Calculated properties

With AMSET without the carriers' screening of phonons (r2SCAN's bands fitted to HSE06's, with spin-orbit coupling), we obtain for ilmenite ZnSnO3 an AMSET electron drift mobility at T = 900 K of 22 cm2/V·s, a (S²σ)_max (n-type, T = 900 K, AMSET) of 2.6 μW/(cm K²), a thermoelectric power from AMSET for 10¹⁹ electrons/cm³ at 900 K of -245 μV K⁻¹, a maximum n-type thermoelectric figure of merit at 900 K for an assumed κL of 0.19, a second-best-axis μn at 900 K computed with AMSET of 22 cm2/V·s and a polar optical phonon scattering rate of electrons in the pure crystal at 900 K of 305.4 per ps.

Calculations on BiSnTe3 (R3m) with Eliashberg theory (on r2SCAN's linear response, with PBEsol's spin-orbit correction) yield a ξ0 (clean limit, r2SCAN + any SOC correction) of 85 nm, a λ × mean-squared phonon energy from r2SCAN (SOC correction included, if any) of 53 meV² and an ω_log (r2SCAN, with any SOC correction) of 6.1 meV.

With r2SCAN, we obtain for BiBO3 (P2_1/c) a volumetric mass density of 6.77 g/cm³, an energy relative to competing phases of 0 meV/atom and an E_coh of 5.38 eV per atom.

With r2SCANh, we obtain for ordered Sn0.25Ge0.75O2 (Immm) a net spin moment of 0.00 μB per atom.

Calculations on CsGdS4 (P4/nbm) with r2SCAN yield a bulk modulus K of 43 GPa.

With r2SCAN+rVV10, we obtain for the (001) surface of Sc2Bi (P4/nmm) a surface energy per unit area of 0.85 J/m^2.

With r2SCAN, we obtain for SmInS3 (Pmc2_1) a G-modulus of 32 GPa and a Young's modulus of elasticity of 83 GPa.

With HSE06, we obtain for CdAs2 (I4122) a calculated direct band gap of 1.49 eV.

With r2SCAN, we obtain for SrCaCoN2 (C2/m) a highest magnetic moment on any atom of 1.63 Bohr magnetons, a μ_0M_s of 0.00 T and a lowest energy among non-FM spin configurations, referenced to FM of -177 meV per magnetic atom.

With r2SCAN, we obtain for K2NiF4-type Ba2SnO4 (gap: HSE06, wavelength: 589, thickness: 500) a calculated Kane energy at the minimum direct band gap of 2.33 eV.

With G0W0 with spin-orbit coupling, we obtain for MgCd2ZnTe4 (I-4) a calculated energy gap of 2.25 eV.

With Boltzmann equation in r2SCAN, we obtain for Cu2HgSiS4 (I-42m) (temperature: 300) a mean κ_lat at room temperature obtained by solving the phonon Boltzmann equation with r2SCAN force constants of 1.64 W/(m·K), a κ_lat along the lowest-conductivity axis (T = 300 K, BTE, r²SCAN) of 1.02 W/(m·K), a κL anisotropy (max/min) at room temperature from the r²SCAN phonon BTE of 1.91, a mean ratio of phonon line width to phonon frequency at room temperature (DFT-BTE, r2SCAN) of 4.40 % and an off-diagonal share of the lattice thermal conductivity at room temperature from r2SCAN Boltzmann transport of 8.91 %.

With HSE06, we obtain for SnP2Se3S3 (R3) a calculated direct band gap of 1.68 eV.

Calculations on Ti2SnO6 (P4_2/mnm) with r2SCAN+rVV10 yield a frequency of the lowest-lying optic mode at the zone centre of -38 cm⁻¹ and a wavenumber of the highest vibrational mode at the Brillouin zone center with TO–LO splitting of 801 cm⁻¹.

With r2SCAN+rVV10, we obtain for CsBe4P3 (P4/mmm) a bulk modulus K of 59 GPa.

With r2SCAN, we obtain for the (1 0 0) facet of Mg2CdZn2S5 (I-4m2) a surface energy per unit area of 0.57 J/m^2.